Simulation summary

According to transition-state theory on r2SCAN+rVV10 (no better than guessing on published processes), the initial uptake of tetrakis(dimethylamido)zirconium with no inhibitor on pair of bare Cu(111) and, as its reference, amorphous Al2O3 with 7.2 OH/nm² (precursor partial pressure 10 Pa) (remark: this method missed its lab check on sticking probabilities; first steps on ideal surfaces, not a film's selectivity; one patch of a glass that a learned potential made; the slab has a lower form; this approach missed its lab check on selectivity; uptake on Cu(111) may be too high) has a log10 of the ratio of the uptake rate on Cu(111) to that on Al2O3 at 150 °C of 0.0, a log10 of the ratio of the uptake rate on Cu(111) to that on Al2O3 at 250 °C of 0.0 and a log10 of the ratio of the uptake rate on Cu(111) to that on Al2O3 at 350 °C of 0.0.